Calculated properties

ordered HfSe$_{0.5}$S$_{0.5}$ [P$\bar{6}$m2] | DFT-r2SCAN | magnetic moment 0.00 Bohr magnetons per atom
GaAlO$_3$ [R3c] | DFT-r2SCAN | TD-DFT optical penetration depth δ$_p$ at λ = 30.4 nm 18.4 nm | TD-DFT optical penetration depth δ$_p$ at λ = 58.4 nm 5.2 nm | reflectivity at 30.4 nm (TDDFT) 1.07 % | reflectivity at 58.4 nm (TDDFT) 27.9 %
HfIr$_2$B$_2$C [I4/mmm] | DFT-r2SCAN | enthalpy of formation -0.37 eV atom⁻¹
SrICl [Pnma], temperature: 300 | Boltzmann equation in PET-MAD, on a structure that the potential relaxed and DFT didn't | mean lattice thermal conductivity κ$_L$ at 300 K (BTE, machine learning potential) 0.93 W/(m·K) | phonon thermal conductivity in the direction of highest conductivity at 300 K from Boltzmann transport calculations with an ML potential 1.05 W/(m·K) | smallest eigenvalue of κ$_{lat}$ (ML potential, phonon BTE, T = 300 K) 0.86 W/(m·K) | max/min LTC anisotropy at 300 K (MLIP-BTE) 1.22 | average isotopically pure lattice thermal conductivity at 300 K (BTE, machine-learning potential) 0.93 W/(m·K) | mean relative phonon linewidth at 300 K (BTE, machine-learning potential) 4.0 %